DFT results

Compound  Space group  Method  V/N [Å3/atom]
KGaAs  P-6m2  r2SCAN meta-GGA  28.4
Nb4CoAl  P4/mcc  r2SCAN meta-GGA  16.5